DFT results

Formula	Symmetry	System	Functional	Remark	Result
rubidium aluminum silicide RbAlSi	#187	same cell size and shape as CsAlSi	PET-MAD-S 1.6 (machine-learned potential)	without LO-TO splitting	top zone-centre optical mode 432 cm^-1
GeSiC	Imm2	-3% uniaxial strain along [100]	DFT-r2SCAN	-	V/N 14.0 Å^3/atom
KLi2SbSe4	#121	-	r2SCAN+D3(BJ)	-	total (electronic + ionic) dielectric constant 8.0
Ag2Ga2S3Te	#5	biaxially strained by -1.5% in the (010) plane	DFT-HSE06	-	lattice parameter a 12.00 angstrom; unit cell dimension b 5.945 angstrom; c-axis length 5.956 angstrom; crystal density 5.105 g/cc; average nearest-neighbor distance 2.394 angstrom; shortest Ag nearest-neighbour distance 2.545 angstrom